DFT results

N12 run on Sn₂NiF₆, Pt(Ni) defect in a sheet, 1/4 substitution (remark: doubtful) finished: E_vac − E_VBM = 6.31 eV
HISS run on Sr₂Pd₄Zn₅ [Fmmm, no. 69], Mg(Zn) defect (site 3 of 3), 1/15 substitution finished: density of states N(E) averaged over approximately EF ± 0.4 eV = 0.290 states/eV per atom
HISS run on CaCu₆Si₂ [P4/mmm, no. 123] finished: density of states N(E) averaged over approximately EF ± 0.4 eV = 0.214 states/eV per atom
r²SCAN+rVV10 run on Sn2Pt2S3Se5 [P3m1], neutral Sn interstitial, 48-atom cell, from the pure elements finished: defect formation energy = 0.87 eV
HSE12s run on Pt6Ni5P [Immm], (001) surface, 11.5 Å film (remark: doubtful: it includes the strain energy of another functional's geometry) finished: γ_surf = 1.51 J m⁻²
r2SCAN run on Si₅C [Cmc2₁, no. 36] finished: cell parameter a = 3.564 Å, cell parameter along the b axis = 9.807 Å, lattice constant c = 12.23 Å
PET-OMAD-S (machine-learned potential) run on LaPt₄Zn₆ [P6̄m2, no. 187], Au(Zn) defect (11-fold site), 1/18 substitution finished: substitutional energy = 0.62 eV
HSE06 run on LaZnRhGe₂ [I4̄m2, no. 119], (100) slab, 4.2 Å thick finished: computed E_gap = 0.00 eV
HSE06 run on CoPtGe₄ [R3̄m, no. 166], Ga(Pt) defect, 1/4 substitution (remark: doubtful: it includes the strain energy of another functional's geometry) finished: substitutional energy = 2.24 eV
PET-OMat-S (machine-learned potential) run on ZrNbCN [Pmm2, no. 25], neutral Va(Zr) defect (next to 4 C and 2 N), relative to the pure elements, supercell of 32 atoms finished: defect formation energy = 4.82 eV
r²SCAN0 run on Sn₄GeS₄Se₆ [P3m1, no. 156], neutral Va(S) defect (site 1 of 4), 45-atom simulation cell (remark: doubtful: the cell, or its vacuum, may be too small for this result) finished: computed max. energy gap near EF = 1.865 eV, computed energy gap between occupied and unoccupied states = 1.865 eV
PBEsol run on Y2ScN3 [P-3m1] finished: min. optical phonon freq. at Γ (imag. as negative) = 132.5 1/cm
MACE-MPA-0 (machine-learned potential) run on NbWGe₄ [C2/m, no. 12] (remark: without LO-TO splitting) finished: maximum zone-center phonon frequency (no LO-TO splitting) = 230 1/cm
r2SCAN run on LaY2Ga3N6 [C2] finished: ΔEf = -1.16 eV/atom
WC run on thortveitite-type Ca2As2O7 [C2/m], Ge substituting for As, 1 in 6 (remark: doubtful: it includes the strain energy of another functional's geometry) finished: substitutional energy = 0.43 eV
WC run on BaSrRhO₃ [C2/m, no. 12], S(O) defect (site 2 of 3), 1/18 substitution (remark: doubtful: it includes the strain energy of another functional's geometry) finished: substitutional energy = 2.29 eV
HSE06 run on Ir₂Al₃ [P3̄m1, no. 164], neutral Alᵢ defect, 45-atom simulation cell finished: density of states N(E) averaged over approximately EF ± 0.4 eV = 0.401 states/eV per atom
HSE06+D3(BJ) run on HfVS2Se2 [C2/m], sheet, 2 layers (remark: doubtful: the cells may be in different spin or electronic states, so their differences needn't come from the stated change) finished: net spin moment = 0.17 μB/atom
HSE06 run on PtIn₅ [I4/mcm, no. 140], (100) slab, 7.0 Å thick finished: density of states N(E) averaged over approximately EF ± 0.2 eV = 0.360 states/eV per atom
evGW@r²SCAN run on Ca₅P₃H [P6₃/mcm, no. 193] finished: computed max. energy gap near EF = 1.865 eV, computed energy gap between occupied and unoccupied states = 1.865 eV
HSE06+D3(BJ) run on ScBr2I [C2/m], Zr substituting for Sc, 1 in 8 finished: substitutional energy = 1.91 eV
rVV10 run on NbW₃S₄Te₄ [Pm, no. 6], As(S) defect (site 2 of 4), 1/8 substitution finished: density of states N(E) averaged over approximately EF ± 0.4 eV = 0.484 states/eV per atom
r2SCAN run on Mg₂PdSn₂, (101) film, thickness t ≈ 9 Å (ordered-cell indices), In substitution at the outermost Mg sites finished: work function φ = 4.22 eV
B1WC run on Sr₂Mn₂OSe₂F₂ [I4/mmm, no. 139], As(Se) defect, 1/8 substitution (remark: doubtful) finished: total magnetic moment per cell = 0.000 μ_B, largest atomic spin magnetic moment = 4.325 μ_B